## K3GeTe3 (C2/c)
r2SCAN+rVV10 results
distance to the next valence band: 0.00 eV

## P2TeS6 (R3)
r2SCAN + spin-orbit coupling results
valence spin splitting: 7 meV
conduction spin splitting: 280 meV

## Ba3InGaSi2 (Imm2)
r2SCAN results
plasma frequency: 2.18 eV
rms Fermi velocity: 3.87 ×10⁵ m/s
resistivity times mean free path: 42.0 ×10⁻¹⁶ Ω m²
lowest plasma frequency: 0.69 eV
highest plasma frequency: 3.08 eV
resistivity times mean free path along best axis: 22.2 ×10⁻¹⁶ Ω m²

## Hf2NiSi2 (P4/mbm)
r2SCAN results
states at the Fermi level per eV per atom of its element (Hf 5d): 0.53
states at the Fermi level per eV per atom of its element (Ni 3d): 0.45
states at the Fermi level per eV per atom of its element (Si 3p): 0.097

## AgBi2F12 (P-1)
r2SCAN+rVV10 shifted to the HSE06 gap results
onset of direct absorption at 1 per μm: 2.93 eV
calculated onset above band gap: 0.07 eV
onset of direct absorption at 10 per μm: 3.18 eV
direct absorption at 589 nm: 0.00 per μm
efficiency of an ideal solar cell 0.5 μm thick by direct absorption: 3.1 %

## Sc4CPS2 (P2/m)
r2SCAN results
formation energy: -1.73 eV per atom

## YHfCo4 (F-43m)
r2SCAN results
absorption of a small sphere in water (400 to 700 nm): 11 μm²/μm³
absorption of a small sphere in water (700 to 1350 nm): 3.5 μm²/μm³

## FrRbTl2Cl8 (I-4)
r2SCAN+rVV10 results
distance to the next valence band: 0.00 eV

## ScZrCu3 (C2/m)
r2SCAN results
width of hyperbolic range: 0.00 eV
mean interband ε2 from 800 to 2500 nm: 44

## C13H13NO2 (Cc)
r2SCAN+rVV10 results
mean Bader charge (C): 0.21 e
mean Bader charge (H): 0.06 e
mean Bader charge (O): -1.12 e
mean Bader charge (N): -1.25 e

## CaAcZn2 (Fm-3m)
r2SCAN results
states at the Fermi level per eV per atom of its element (Ca 3d): 0.36
states at the Fermi level per eV per atom of its element (Ac 6d): 1.00
states at the Fermi level per eV per atom of its element (Ac 5f): 0.29
states at the Fermi level per eV per atom of its element (Zn 3d): 0.008

## Na2MnRh2Se6 (C2/m)
r2SCAN results
hole mass (at 9° from a): 1.8 m_e
hole mass (along b): 5.0 m_e
hole mass (at 9° from the normal to the ab plane): 6.8 m_e